| Formula | System | Method | Remark | Reaction energy for separately adsorbed reactants and products [eV] |
|---|---|---|---|---|
| ALD surface step H2* + Br* → HBr* + H* on Mo(110) with 6.2 nm⁻² of preadsorbed Br | 1.12 nm² cell | r²SCAN+rVV10//rev-vdW-DF2 | not checked against measurements | 1.32 |
| H loss from cyclo[C(CHCH)CCCHCH]* to the surface, giving cyclo[C(CHC)CCCHCH]* + H*, on Ru(10-15) | - | RPBE//rev-vdW-DF2 | not checked against measurements | -0.32 |